DFT results

We ran hybrid DFT (HSE06) on ZrPdAl (space group P63/mmc) and found that its D(E) averaged from about 0.2 eV below to about 0.2 eV above EF is 0.348 states/eV per atom.
When Zr₃Te₄Se₂ (space group Cm) is calculated with DFT (LDA), the ΔHf is -1.1 eV atom⁻¹.
When CuRu₄Nb₃ (space group I4/mmm) (-3.6% (001) biaxial strain) is calculated with MS1, the calculated electronic band gap is 0.0 eV.
We ran DFT (r2SCAN) on In₂Zr₄BC (space group P3̄m1) and found that its bulk resistivity at room temperature is 30 μΩ cm.
We ran hybrid DFT (HSE06) on Pd₂W (space group Immm) and found that its mean atomic volume is 15 A^3/atom.
We ran DFT-PBEsol on Na2PdO2 (space group Cmc21) (remark: doubtful) and found that its mh* (harmonic average over directions) is 2.683 m₀.
When Cd₄S₃Se (space group I4/mmm) is calculated with AM05, the D(E) averaged from about 0.2 eV below to about 0.2 eV above EF is 0.197 states/eV per atom.
We ran MACE-MPA-0+D3(BJ) (machine-learned potential) on SiH₃Br (space group Cmc2₁) (at p = 3 GPa) (remark: without LO-TO splitting) and found that its highest optical phonon frequency at Γ is 2214 1/cm.
We ran DFT (r2SCAN) on Sc2HfN2 (space group Immm) and found that its length of lattice vector a is 3.197 Å, its lattice constant b is 4.484 Å, its cell length c is 9.723 Å, its crystal density is 7.063 g/cm^3 and its average nearest-neighbor distance is 2.213 Å.
As measured, unstrained CdS (sphalerite, F-43m) has a band gap of 2.42 eV (298 K). When cubic CdS (space group F4̄3m) (+1% equibiaxial strain in (110), other strain components zero) is calculated with PBEsol+D3, the calculated minimum vertical band gap is 0.900 eV.
When CuAu₄ (space group I4/mmm) is calculated with DFT (r2SCAN) (remark: without LO-TO splitting), the highest optical phonon frequency at Γ is 191 1/cm.
When Co₄P₄Se₃S (space group R3) is calculated with DFT (r2SCAN), the crystal density is 6.133 g/cm^3, the average nearest-neighbor distance is 2.249 Å, the length of lattice vector a is 7.828 Å, the cell length c is 9.622 Å, the average nearest-neighbor distance around Se (CN = 4) is 2.347 Å and the average nearest-neighbor distance around S (CN = 4) is 2.296 Å.
We ran DFT (r2SCAN) on Pb₄SSe₂Te (space group R3m) and found that its ΔHf is -0.4 eV atom⁻¹.
We ran MACE-MPA-0 (machine-learned potential) on Ga₂CuLiO₄ (space group P6̄m2) and found that its mean atomic volume is 11 A^3/atom.
When Tl4SiGe3P4 (space group Cm) is calculated with hybrid DFT (HSE06), the D(E) averaged from about 0.4 eV below to about 0.4 eV above EF is 0.028 states/eV per atom.
We ran HSE06+D3 on Au₂N₂C₂SO (space group Pm) and found that its longest S–neighbour distance in the first coordination sphere is 1.555 Å.